Computed values

Within PBEsol on HSE06 geometries, a defect pair of Zr on the Al site and Mg on the Al site in w-AlN (charge +1, spin 1/2, about Cs symmetry, nucleus: Al with 4 N at 1.87 to 1.91 Å, 1.91 Å from the atom with the most spin) (remark: the isotropic part lacks core polarization) is found to have a ²⁷Al isotropic hyperfine coupling constant of -15.8 MHz and a ²⁷Al anisotropic hyperfine constant b (A∥ = a + 2b) of 0.58 MHz.
The band of the bend of OH bonded to two Al and Ru (mixed with the bend of OH bonded to two Al; the highest in wavenumber of 3 such; one mode per cell) at the reacting site after the step O-H* + Ru(EtCp)2 → O-Ru(EtCp)* + EtCpH on hydroxyl-covered (0001) face of alpha-Al2O3 with 15.3 bridged OH groups/nm² (cell area 1.4 nm²) was studied in rev-vdW-DF2 (remark: such values missed their lab check in r2SCAN+rVV10; the product may have lower forms), where its harm. freq. equals 1096 cm^-1.
A defect pair of a N vacancy defect and Be on the Ga site in hexagonal GaN (charge +2, atom: Be with 3 N at 1.69 to 1.70 Å, part of the defect) was studied in r²SCAN ΔSCF (remark: such values missed their lab check, which had only other elements), where its Be 1s BE shift referenced to the beryllium-on-gallium defect with charge -1 equals 1.28 eV.
the short-circuited Mo(110)/Pca2_1-HfO2(001)/Mo(110) heterostructure (8 cation planes thick, bcc Mo strained to fit the film, abrupt single-domain model, polarization counted from cubic fluorite, with 1/2 N added for each outermost cation at its top interface, polarized away from the top interface) was studied in r²SCAN+rVV10 (remark: the same calculation in HSE06 missed its lab check), where its n-type Schottky barrier with polarisation pointing away from the interface equals 1.93 eV, its Schottky barrier for electrons Φ_Bn (P toward the contact) equals 2.36 eV, its p-type Schottky barrier with polarisation pointing away from the interface equals 3.05 eV and its hole barrier height for polarization directed toward the interface equals 2.62 eV.
gaseous SnH3(hmds)⁻ (doublet, anion of: (bis(trimethylsilyl)amido)trihydridotin) was studied in ωB97X-D3(BJ), where its shortest central atom–ligand distance d(Sn–H) equals 1.743 Å, its maximum Sn–H distance (central atom to ligand) equals 1.849 Å, its Sn–N separation equals 2.327 Å, its smallest angle between two Sn–H bonds at the same Sn atom equals 97 degrees, its maximum bond angle θ(H-Sn-H) equals 102 degrees and its smallest H–Sn–N valence angle equals 93 degrees.
Within transition-state theory on r²SCAN+rVV10, the reaction O-H* + ZrCp(NMe2)3 → O-Zr(C5H5)(NMe2)2* + HNMe2 (first ligand exchange) on Si(100)-2×1 slab with one OH on every dimer atom on one side of the row and one H on every dimer atom on the other (1.18 nm² supercell) (remark: this method missed its lab check on barriers; a barrierless path may exist; the saddle may be that of another motion) is found to have a log10(k/s⁻¹) for barrier crossing from an intermediate at 100 °C of 11.7, a log10(k/s⁻¹) for barrier crossing from an intermediate at 200 °C of 11.9, a log10(k/s⁻¹) for barrier crossing from an intermediate at 300 °C of 12.1 and a log10(k/s⁻¹) for barrier crossing from an intermediate at 400 °C of 12.1.
Within DFT (r2SCAN), an O atom (bonded to 4 In; 3.57 Å from the defect) at an O vacancy holding one H (charge +1; as H on metal; the missing O was bonded to 3 In and 1 Ga; nearest metals In at 2.0 Å, In at 2.4 Å, Ga at 2.5 Å, In at 2.6 Å and In at 2.8 Å) in In-Ga-O in the amorphous phase (In:Ga at. ratio 3:1) (remark: not checked against measurements; a learned potential made the glass; includes a lasting rearrangement of the glass; without the cell's charged background, about 0.2 eV higher per unit of positive charge; with the core hole its sign may differ) is found to have an initial-state O 1s binding energy relative to the average for oxygen in the defect-free film of 0.20 eV and an O 1s binding energy shift in the initial-state approximation, relative to the same atom without the defect of -0.04 eV.
Within rev-vdW-DF2//r²SCAN+rVV10, the reaction Al-N-H* + AlMe3 → Al-N-AlMe2* + CH4 (next cycle's ligand exchange; following N-H* + AlMe3 → N-AlMe2* + CH4 and then N-AlMe2* + NH3 → N-AlMe(NH2)* + CH4 and then N-AlMe(NH2)* + NH3 → N-Al(NH2)2* + CH4; the grafted Al is bonded to one N and two NH2 of the surface) on β-Si3N4(0001) with 6.0 NH2 and 6.0 NH per nm² (1.50 nm² cell) (remark: not checked against measurements; other bonds change too) is found to have a reaction energy after byproduct desorption, relative to the separated reactants of -2.13 eV, a reaction energy ΔE_r before product desorption, referenced to the separated reactants of -2.31 eV and an energy required to desorb the gaseous product of 0.18 eV.
a Co monomer on Ag(100) was studied in transition-state theory on RPBE with r²SCAN+rVV10's prefactor (remark: the same calculation in r2SCAN+rVV10 missed its lab check on barriers), where its single-path hopping rate in the most favorable direction at 25 °C equals 170 s⁻¹, its single-path hopping rate in the most favorable direction at 100 °C equals 20000 s⁻¹, its single-path hopping rate in the most favorable direction at 250 °C equals 4.7e+06 s⁻¹ and its single-path hopping rate in the most favorable direction at 400 °C equals 9.6e+07 s⁻¹.
substitutional Cl on the O site in amorphous Ga-Zn-O (Ga:Zn = 1:2) was studied in hybrid DFT (HSE06) (remark: a learned potential made the glass; not checked against measurements), where its site-to-site spread (1σ) in the reaction energy of filling V_O from ½Cl2 (empty q = 0, filled q = +1, E_F at the CBM) equals 0.14 eV and its site-to-site spread (1σ) in the reaction energy of filling V_O from ½Cl2 (empty q = +2, filled q = +1, E_F at the CBM) equals 0.38 eV.
A defect pair of a Ga vacancy defect and Te on the As site in CuAu-I ordered In0.5Ga0.5As (ordered alloy, lowest-energy configuration for each charge state) was studied in hybrid DFT (HSE06) (remark: not checked against measurements), where its relaxation volume in charge state -2 with the Fermi level at the valence band maximum equals -4.3 Å^3, its relaxation volume for q = -2, E_F at the CBM equals -37.6 Å^3, its biaxial strain coefficient of the formation energy ((001) plane, tensile strain positive) in charge state -2, Fermi energy at the valence-band maximum equals 59 meV/%, its min ∂E_form/∂ε for uniaxial stress along tetragonal [100], tension positive, minimum taken over orientations, charge state q = -2, ε_F = VBM equals 28 meV/% and its maximum strain derivative of the defect formation energy over orientations, uniaxial tension along [100] of the tetragonal cell, charge state -2, Fermi level at the VBM equals 30 meV/%.
A Ge atom (bonded to 4 O at 1.71 to 1.85 Å; 2.3 Å from the defect's centre; 3.3 Å into the amorphous GeO2 from the interface) at interstitial H (charge +1; 1.7 Å into the amorphous GeO2 from the interface) in a stack of GeO2-covered Ge(001) was studied in hybrid DFT (HSE06) (remark: one small model of the interface), where its q_IAO(Ge) in the ground state equals 1.67 e.
the dissociation of adsorbed SiH2I2 into adsorbed SiHI2 and H on the F-covered, Si-terminated TaSi2(10-12) surface (15.7 F nm⁻²) (surface cell area 1.53 nm²) was studied in optB88-vdW//rev-vdW-DF2 (remark: the same calculation in rev-vdW-DF2 missed its lab check on clean surfaces' barriers; the layer has a lower arrangement that the search missed; the surface itself rearranges; the layer rearranges into a lower form than its reference; the search may have missed a lower arrangement of the layer; may include a further rebuilding of the surface), where its E_TS relative to the gas-phase reactant equals 0.47 eV.
Within PBEsol on r²SCAN geometries, Cd on the Ta site in TaC (Fm-3m, cubic) (chemical potentials bounded by the elemental phases or spontaneous vacancy formation, competing compounds not considered) (remark: not checked against measurements) is found to have a dissolution energy of Cd from bulk Cd (Ta-rich) of 4.52 eV and a dissolution energy of Cd from bulk Cd (C-rich) of 4.09 eV.
Within DFT (PBEsol), the (30-31)/[1-210] STGB of close-packed hexagonal Ru (T = 0 K, tension ⊥ GB, fixed transverse cell, 60-site bicrystal, min. width 2.7 Å, GB–GB distance 12 Å, E_cut = 450 eV) (remark: not checked against measurements; a lower structure of the boundary may exist; the cell's two boundaries interact; usually a few % past an instability) is found to have a maximum normal stress in a first-principles tensile test of 32.9 GPa.
Within HSE06 on r²SCAN geometries, an O atom (bonded to 3 In and 2 Zn; 3.55 Å from the defect) at interstitial H (charge +1; as a hydroxyl; nearest metals Ga at 2.6 Å, In at 2.6 Å, In at 2.8 Å, In at 3.0 Å and In at 3.3 Å) in amorphous 4:1:1 indium-gallium-zinc oxide (remark: such values missed their lab check; a learned potential made the glass; the structure isn't a minimum in HSE06; includes a lasting rearrangement of the glass) is found to have a ¹⁷O quadrupolar coupling constant C_Q of 2.70 MHz.